Calculated properties

## CoPd [No. 59]
PBEsol results
calculated energy gap: 0.00 eV
experimental value: Pd0.5Co0.5 (alloy): band gap 0 eV (metallic, no gap)